{"formula": "aluminum nitride", "case": "Zr replacing Al adjacent to Be replacing Al, charge +1, spin 1/2, about C1 symmetry, nucleus: N with 4 Al at 1.89 to 1.90 Å, 2.87 Å from the atom with the most spin", "xc": "DD-PBE0 on HSE06 geometries", "¹⁴N isotropic hyperfine coupling constant [MHz]": 3.75, "dipolar hyperfine coupling T of ¹⁴N (A∥ = A_iso + 2T) [MHz]": 2.64, "quadrupolar coupling constant C_Q for nitrogen-14 [MHz]": 0.18, "spin-up minus spin-down electron count in the atom's Voronoi cell [electrons]": 0.045}